Simulation summary

We ran HSE06-D3(BJ)//r2SCAN+rVV10 on a full inhibitor layer of aniline (bound by aniline + OH* → C6H6N* + H2O) on a-Ta2O5 with a surface OH coverage of 4.7 per nm² (in-plane cell area 1.27 nm², areal density of 3.9 molecules/nm²) (remark: r2SCAN+rVV10 missed its lab check on layers' densities and losses; one patch of a glass that a learned potential made; the full layer is unfavourable at 200 °C and 100 Pa; the slab has a lower form) and found that its mean reaction energy per molecule is -0.04 eV and its reaction energy for re-adsorption of the most weakly bound molecule is 0.19 eV. When [Cr(OH)2(H2O)4]+ in water (quartet state, octahedral geometry) is calculated with B3LYP-D4/C-PCM with no outer waters, the highest vibrational wavenumber in the harmonic approximation is 3813 1/cm.